First-principles data

- Cu1 Ge1 Ta1 [Pnma]: DFT-r2SCAN field gradient Vzz (Ta) 5.14 ×10²¹ V/m², field gradient's asymmetry (Ta) 0.31, quadrupole coupling size (Ta) 394 MHz, highest NQR line (Ta) 83.7 MHz, field gradient Vzz (Cu) 1.39 ×10²¹ V/m², field gradient's asymmetry (Cu) 0.52
- As1 Fe1 O5 Zn1 [P2_12_12_1]: r2SCAN+U bulk over shear modulus 1.62, longitudinal sound speed 5.33 km/s, transverse sound speed 3.10 km/s, mean sound speed 3.44 km/s, Debye temperature 439 K, minimum lattice thermal conductivity 1.2 W/(m K)
- Ra2TeSe2 [I4/mmm]: DFT-HSE06 computed least direct gap 2.56 eV, computed band gap with spin-orbit coupling 1.89 eV, computed least direct gap with spin-orbit coupling 2.37 eV
- Al3 Cu1 La2 [P6_3/mmc]: DFT-r2SCAN resistivity times mean free path along worst axis 26.9 ×10⁻¹⁶ Ω m²